NbPtAl (Cmcm), (110) surface by r2SCAN => surface energy γ 2.29 J m-2
tetragonal tantalum sulfide (TaS) (I4₁md, #109), (116)-oriented surface by r2SCAN+rVV10 => surface energy γ 1.22 J m-2
normal spinel MgAl₂O₄, (100)-oriented surface by r2SCAN+rVV10 => surface energy γ 1.59 J m-2 [experiment: MgAl2O4 (spinel, Fd-3m): mean surface energy 1.8 J/m² (surface enthalpy, average over faces, derived indirectly, oxide melt solution calorimetry)]
cubic Mg₁₇Cd₁₂ intermetallic (I4̄3m, #217), (310)-oriented surface by r2SCAN => surface energy γ 0.63 J m-2
orthorhombic thallium zinc chloride (Tl₂ZnCl₄) (Pnma, #62), (102)-oriented surface by r2SCAN+rVV10 => surface energy γ 0.24 J m-2
Ti13Pt19N6 (Pm-3m), (111) surface by r2SCAN => surface energy γ 1.74 J m-2
orthorhombic calcium indium selenide (CaIn₂Se₄) (Pnma, #62), (110)-oriented surface by r2SCAN+rVV10 => surface energy γ 0.61 J m-2
triclinic Cr1 Ge8 Na2 Te11 (P1, #1), (130)-oriented surface by r2SCAN => surface energy γ 0.20 J m-2
tetragonal niobium arsenide (NbAs) (I4₁md, #109), (112)-oriented surface by r2SCAN => surface energy γ 1.92 J m-2
monoclinic O5 Pd1 Se2 (C2/c, #15), (100)-oriented surface by r2SCAN+rVV10 => surface energy γ 0.22 J m-2
tetragonal tantalum phosphide (TaP) (I4₁md, #109), (102)-oriented surface by r2SCAN => surface energy γ 2.66 J m-2
monoclinic Hf8 N2 O1 (C2/m, #12), (001)-oriented surface by r2SCAN => surface energy γ 1.82 J m-2